tetragonal Cs2TeF4Cl2 (I4/mmm); optB88-vdW; formation enthalpy -2.30 eV/atom
tetragonal ScTiAg4Al2 (P4/mmm); r²SCAN+rVV10; formation enthalpy -0.21 eV/atom
trigonal CaMg2SbAs (P3m1); DFT (PBEsol); formation enthalpy -0.81 eV/atom
orthorhombic SnGe8C3 (Pmm2); HSE06 hybrid DFT; formation enthalpy 0.82 eV/atom
YGaF6 (Fm-3m); DFT-LDA; formation enthalpy -3.56 eV/atom
tetragonal SrPt2ZnCd (I-4m2); DFT (PBEsol); formation enthalpy -0.54 eV/atom
monoclinic YInGe2O7 (C2); DFT (PBEsol); formation enthalpy -2.18 eV/atom
Sr4Po3S (Pm-3m); optB88-vdW; formation enthalpy -1.71 eV/atom
CsCuF5 (Immm); MS1 (remark: doubtful: it includes the strain energy of another functional's geometry); formation enthalpy -1.70 eV/atom
Zr4CuAg (P4/mmm); DFT (PBEsol); formation enthalpy -0.13 eV/atom
trigonal Sr2LaRu3O9 (P-3m1); SOGGA; formation enthalpy -1.92 eV/atom
orthorhombic TaCoNi (Imma); mBEEF; formation enthalpy -0.19 eV/atom
monoclinic Mg6Hf2ZrIn3 (C2/m); SevenNet-0 (machine-learned potential); formation enthalpy -0.06 eV/atom
monoclinic Au6In (C2/m); optB86b-vdW (remark: doubtful: it includes the strain energy of another functional's geometry); formation enthalpy -0.07 eV/atom
trigonal BeZn2S2Se (P3m1); DFT (PBEsol); formation enthalpy -0.79 eV/atom
monoclinic TiNbWN3 (Cm); MS-PBEl (remark: doubtful: it includes the strain energy of another functional's geometry); formation enthalpy -0.96 eV/atom